Simulation summary

When ZnF2(110)/ZnO(10-10) is calculated with r2SCAN+rVV10 with HSE06 band edges, the barrier height for holes going from ZnF2 to ZnO is -1.65 eV and the barrier height for electrons going from ZnO to ZnF2 is 1.99 eV. We ran r2SCAN+rVV10 with HSE06 band edges on GeAsSe(001)/cubic HfO2(110) and found that its barrier height for holes going from GeAsSe to HfO2 is 0.229 eV and its barrier height for electrons going from HfO2 to GeAsSe is -2.93 eV. We ran r2SCAN+rVV10 with HSE06 band edges on BaSnO3(100)/PbS(100) and found that its barrier height for holes going from BaSnO3 to PbS is -2.52 eV and its barrier height for electrons going from PbS to BaSnO3 is -0.379 eV. We ran r2SCAN+rVV10 with HSE06 band edges on Cmcm CsCuO(100) on Fm-3m SrO(100) and found that its barrier height for holes going from CsCuO to SrO is 0.927 eV and its barrier height for electrons going from SrO to CsCuO is -1.66 eV. When SnO(001)/Cu2ZnSnS4(001), lattice match 2 is calculated with r2SCAN+rVV10 with HSE06 band edges, the barrier height for holes going from SnO to Cu2ZnSnS4 is 0.539 eV and the barrier height for electrons going from Cu2ZnSnS4 to SnO is -0.548 eV. We ran r2SCAN+rVV10 with HSE06 band edges on Pnma NdScO3(001) on F-43m InP(110) (remark: 4f levels left out) and found that its barrier height for holes going from NdScO3 to InP is -2.35 eV and its barrier height for electrons going from InP to NdScO3 is 2.39 eV. When Fm-3m MgS(100) on Pm-3m BaZrO3(100) is calculated with r2SCAN+rVV10 with HSE06 band edges, the barrier height for holes going from MgS to BaZrO3 is 1.53 eV and the barrier height for electrons going from BaZrO3 to MgS is 0.682 eV. When hexagonal BN(0001)/SrZn2As2(0001) is calculated with r2SCAN+rVV10 with HSE06 band edges, the barrier height for holes going from BN to SrZn2As2 is -2.38 eV and the barrier height for electrons going from SrZn2As2 to BN is 2.05 eV.